HSE06@PBE gives a neutral Se-site vacancy in a sheet of Al4TeSeS2 (32-site supercell) (remark: doubtful) an ionisation energy of 5.7 eV.
MACE-MPA-0 (machine-learned potential) gives a neutral As-site vacancy in Mg2RbAsSe (I-4m2, No. 119) (-1% biaxial epitaxial strain on (001) (ordered-phase indexing), 25-atom simulation cell, elemental phases as reference) a defect formation energy of 2.8 eV.
DFT-PBE predicts that the (0001) surface plane of BiAlV (P3112, No. 151) (t_film = 4.8 Å) has a surface energy per unit area of 0.5 J m⁻².
DFT-PBEsol gives a neutral Ge-site vacancy (site 4 of 5) in PbSi4Ge5 (Cm, No. 8) (30-site supercell) a D(E) averaged from about 0.4 eV below to about 0.4 eV above EF of 0.219 states/eV per atom.